Simulation summary

r²SCAN+U predicts that monoclinic MnScF<sub>7</sub> in P2<sub>1</sub> has a shear modulus G of 40.4 GPa, a modulus of elasticity of 95.8 GPa, a Poisson ratio (ν) of 0.18, a ρ<sub>calc</sub> of 3.59 g/cm³, a bulk modulus B of 47.9 GPa and a universal anisotropy of 2.1.